We ran DFT (PBEsol) on a neutral Se vacancy in Mg3CdSe4 [P-43m] (32-atom cell, from the pure elements) and found that its defect formation enthalpy ΔHf is 3.39 eV.